First-principles data

first intermediate in the aqueous cleavage of the In-O bond of In(OH)2(H2O)-OSi(OH)3 (a cluster model of a silicate of In) by H3PO4, 3 further explicit waters, etchant at 1 mol/L, a path on which the metal first binds the new group; at this point: with the bond whole and a new group other than water on the metal
functional: B3LYP-D4/C-PCM
internuclear distance of the scissile In–O bond to the leaving group: 2.113 angstrom

third transition state in the aqueous cleavage of the In-O bond of In(OH)2(H2O)-OGa(OH)2(H2O) (a cluster model of an oxide of In, Ga, Zn or Sn, such as IGZO or ITO) by oxalic acid, 3 further explicit waters, etchant at 1 mol/L, a path on which the metal first binds the new group; at this point: In-O breaks
functional: B3LYP-D4/C-PCM
internuclear distance of the scissile In–O bond to the leaving group: 2.791 angstrom

intermediate in the aqueous cleavage of the In-O bond of In(OH)2(H2O)-OGa(OH)2(H2O) (a cluster model of an oxide of In, Ga, Zn or Sn, such as IGZO or ITO) by H3PO4, 3 further explicit waters, etchant at 1 mol/L, a path on which the metal first binds the new group; at this point: with the bond whole and a new group other than water on the metal
functional: B3LYP-D4/C-PCM
internuclear distance of the scissile In–O bond to the leaving group: 2.203 angstrom